Simulation summary

Crystal  Space group  System  Method  Remark  Result
bare rutile TiO2(110)  -  O atom (in ClMoO2; bonded to Mo, and to Ti of the surface) of the adsorbed product of the step MoO2Cl2 → MoO2Cl* + Cl*, coverage 0.87 per nm²  HSE06 ΔSCF on r²SCAN+rVV10 geometries  not checked against measurements; the product may have lower forms  O 1s BE shift (reference: O attached to Mo in MoO₂Cl₂ vapor) -2.07 eV
SiO2 on Si(001)  -  O atom (bonded to 1 H at 0.98 Å and 1 Si at 1.60 Å with an angle of 122°; 3.2 Å from the defect's centre; 3.9 Å into the amorphous SiO2 from the interface) at a Si dangling bond (backed by three O) with added NH2 (charge 0; 2.7 Å into the amorphous SiO2 from the interface) in a stack  PBEsol ΔSCF on HSE06 geometries  atoms' shifts narrowly missed their lab check; one small model of the interface  O 1s BE shift vs. the same atom without the defect -0.44 eV; O 1s core-level shift in the initial-state approximation, with respect to the same atom in the absence of the defect -0.29 eV; contribution of final-state screening to the oxygen 1s XPS shift compared with the same atom without the defect -0.15 eV
amorphous Ga₂O₃  -  O atom (neighbours Ga at 1.84 Å (which has 4 O), Ga at 1.90 Å (5 O), Ga at 1.91 Å (3 O); 3.06 Å from the defect) at an O vacancy (charge 0; the missing O was bonded to 3 Ga; nearest metals Ga at 1.5 Å, Ga at 1.7 Å, Ga at 2.2 Å, Ga at 3.3 Å and Ga at 3.5 Å)  HSE06 ΔSCF on r²SCAN geometries  not checked against measurements; a learned potential made the glass  O 1s binding energy relative to the average for oxygen in the defect-free film 0.01 eV
low-density amorphous InGaZnO₄ (4.75 g/cm³)  -  O atom (of a hydroxyl; neighbours In at 2.22 Å (which has 5 O), In at 2.27 Å (5 O), In at 2.33 Å (5 O); H at 0.980 Å; 0.98 Å from the defect) at an O vacancy holding two H (charge +2; as one H on metal and a hydroxyl; the missing O was bonded to 2 In, 1 Ga and 1 Zn; nearest metals Ga at 1.9 Å, In at 2.2 Å, In at 2.6 Å, Zn at 2.6 Å and Zn at 3.5 Å)  r²SCAN ΔSCF  a learned potential made the glass; without the cell's charged background, about 0.2 eV higher per unit of positive charge  O 1s binding energy relative to the average for oxygen in the defect-free film 1.88 eV
amorphous Al2O3 on amorphous InGaZnO4  -  O atom (bonded to 1 H at 0.97 Å, 1 Al at 1.94 Å, 1 Cu at 2.09 Å and 1 Ga at 2.10 Å; bonded to the added H and Cu; 0.7 Å into the amorphous InGaZnO4 from the interface) at Cu on Ga's site with added H (charge 0; spin moment 1 μB; 1.6 Å into the amorphous InGaZnO4 from the interface) in a stack  PBEsol ΔSCF on HSE06 geometries  atoms' shifts narrowly missed their lab check; one small model of the interface; the mean of any spin-split line  O 1s BE shift vs. the same atom without the defect 1.50 eV
a-InGaZnO (In:Ga:Zn = 2:2:1)  -  O atom (neighbours Ga at 1.84 Å (which has 4 O), Zn at 1.94 Å (4 O), Ga at 1.97 Å (5 O)), pristine structure from quench run 2  HSE06 ΔSCF on r²SCAN geometries  not checked against measurements; a learned potential made the glass  O 1s binding energy relative to the average for oxygen in the defect-free film -0.18 eV
bilayer of a-Al₂O₃ on top of a-SiO₂  -  O atom (bonded to 1 Si at 1.63 Å and 2 Al at 1.87 to 1.88 Å; 2.5 Å from the defect's centre; 1.1 Å into the amorphous Al2O3 from the interface) at an O vacancy with added F (charge +1; 0.3 Å into the amorphous Al2O3 from the interface) in a stack  PBEsol ΔSCF on HSE06 geometries  atoms' shifts narrowly missed their lab check; one small model of the interface; includes a wider rearrangement of the stack  O 1s BE shift vs. the same atom without the defect 1.38 eV; O 1s core-level shift in the initial-state approximation, with respect to the same atom in the absence of the defect 1.26 eV; contribution of final-state screening to the oxygen 1s XPS shift compared with the same atom without the defect 0.12 eV
bare RuAl(110)  -  O atom (bonded to H, and to Al and 2 Ru of the surface) of intact adsorbed OH, coverage 1.00 per nm²  RPBE ΔSCF on r²SCAN+rVV10 geometries  not checked against measurements  oxygen 1s core-electron binding energy shift (ΔCEBE) from O bonded to 2 H in gaseous H₂O, after addition of the work function of the surface without adsorbate -3.20 eV
amorphous In₂O₃  -  O atom (of a hydroxyl; neighbours In at 2.24 Å (which has 6 O), In at 2.27 Å (6 O); H at 0.985 Å; 0.99 Å from the defect) at interstitial H (charge -1; as a hydroxyl; nearest metals In at 2.6 Å, In at 2.7 Å, In at 3.0 Å, In at 3.1 Å and In at 3.2 Å)  HSE06 ΔSCF on r²SCAN geometries  a learned potential made the glass; it may ionize in a larger cell; metals trap two of the electrons, and in HSE06 such forms are almost never as stable as charge +1; includes a lasting rearrangement of the glass; without the cell's charged background, about 0.2 eV higher per unit of positive charge  O 1s binding energy relative to the average for oxygen in the defect-free film 1.33 eV
HfZrO₄  Pc  Rh incorporated on the Hf sublattice, polar orthorhombic phase, Hf and Zr in alternate (001) planes, charge -3, atom: O with 1 Rh at 2.07 Å, 1 Hf at 2.08 Å and 2 Zr at 2.10 to 2.26 Å, 2.1 Å from the defect  HSE06 ΔSCF on r²SCAN geometries  such values missed their lab check  O 1s core-level shift relative to the same site in the perfect crystal -0.58 eV; O 1s core-level shift with respect to the site-averaged pristine bulk value -0.34 eV
amorphous In-Ga-Zn oxide (In:Ga:Zn = 4:1:1)  -  O atom (neighbours Ga at 1.90 Å (which has 5 O), In at 2.12 Å (5 O), In at 2.17 Å (5 O), In at 2.35 Å (5 O); 3.16 Å from the defect) at an O vacancy (charge +2; the missing O was bonded to 2 In and 2 Zn; nearest metals In at 2.0 Å, Zn at 2.4 Å, In at 2.7 Å, Zn at 2.8 Å and In at 3.4 Å)  LAK ΔSCF on r²SCAN geometries  not checked against measurements; a learned potential made the glass; includes a lasting rearrangement of the glass; without the cell's charged background, about 0.2 eV higher per unit of positive charge  O 1s binding energy relative to the average for oxygen in the defect-free film 0.65 eV
Si2N2O  Cmc21  B on Si's site next to interstitial H, charge 0, atom: O with 1 H at 0.96 Å and 1 Si at 1.64 Å, 1.0 Å from the defect  PBEsol ΔSCF on r²SCAN geometries  such values missed their lab check  O 1s core-level binding energy shift from the defect-free crystal 0.47 eV
SiO₂/GaN(11̄00) interface  -  O atom (bonded to 2 Si at 1.60 to 1.61 Å with an angle of 140°; 5.9 Å into the amorphous SiO2 from the interface) in a stack  PBEsol ΔSCF on HSE06 geometries  atoms' shifts narrowly missed their lab check; one small model of the interface  ΔE_B(O 1s) referenced to the average line position inside the a-SiO₂ layer 0.02 eV; initial-state contribution to the O 1s core-level shift relative to the mean line inside the amorphous SiO₂ -0.01 eV; final-state contribution to the O 1s core-level shift relative to the mean line inside the amorphous SiO₂ 0.03 eV
hafnon (HfSiO₄)  -  Hf-site vacancy, charge -2, atom: O with 1 O at 1.49 Å and 1 Si at 1.70 Å, 1.9 Å from the defect  PBEsol ΔSCF on r²SCAN geometries  such values missed their lab check; less sure, as charge may have moved towards the hole  O 1s core-level binding energy shift from the defect-free crystal 1.13 eV
amorphous In-Ga-Zn oxide (In:Ga:Zn = 10:1:1)  -  O atom (of a hydroxyl; neighbours In at 2.08 Å (which has 5 O), In at 2.21 Å (6 O); H at 0.983 Å; 0.98 Å from the defect) at interstitial H (charge -1; as a hydroxyl; nearest metals In at 2.5 Å, In at 2.8 Å, In at 2.8 Å, Ga at 2.8 Å and Zn at 2.9 Å)  LAK ΔSCF on r²SCAN geometries  a learned potential made the glass; it may ionize in a larger cell; metals trap two of the electrons, and in HSE06 such forms are almost never as stable as charge +1; includes a lasting rearrangement of the glass; without the cell's charged background, about 0.2 eV higher per unit of positive charge  O 1s binding energy relative to the average for oxygen in the defect-free film 0.86 eV
amorphous In-Zn oxide (In:Zn = 5:1)  -  O atom (neighbours In at 2.04 Å (which has 5 O), In at 2.05 Å (5 O), In at 2.09 Å (4 O); 2.63 Å from the defect) at interstitial H (charge -1; as H on metal; nearest metals In at 1.9 Å, In at 2.3 Å, Zn at 2.6 Å, Zn at 2.9 Å and In at 3.2 Å)  LAK ΔSCF on r²SCAN geometries  not checked against measurements; a learned potential made the glass; usually not the lowest form at this charge; without the cell's charged background, about 0.2 eV higher per unit of positive charge  O 1s binding energy relative to the average for oxygen in the defect-free film -0.32 eV